At the r²SCANh level, the calcium vanadium oxide CaVO₂ (R3̄m, No. 166) shows a calculated energy gap of 3.01 eV.